| Formula | Space group | Case | Method | Result |
|---|---|---|---|---|
| Ti₅Cr intermetallic | Cmmm, orthorhombic | strained +3% in shear between [001] and [010] | r²SCAN | average nearest-neighbor distance 2.596 Å; smallest first-neighbour distance of titanium 2.416 Å; maximum first-shell bond length around titanium 3.387 Å |
| Pb₂BiSbTe₅ | P1, triclinic | with the lattice vectors of Sn₂BiSbTe₅ | r²SCAN | average nearest-neighbor distance 2.988 Å; mean bond length between the Pb site and its 6 nearest neighbours 3.206 Å |
| MgZn₃Se₂Te₂ | Cmmm, orthorhombic | with the lattice vectors of MgCd₃Se₂Te₂ | r²SCAN | average nearest-neighbor distance 2.805 Å; mean bond length between the Zn site and its 6 nearest neighbours 2.935 Å |
| C₂Cl₂FNS | P2₁2₁2₁, orthorhombic | +3.6% biaxial strain parallel to (001), zero out-of-plane strain | HSE06+D3 | average nearest-neighbor distance 1.456 Å; smallest first-neighbour distance of chlorine 1.744 Å; maximum first-shell bond length around chlorine 1.751 Å |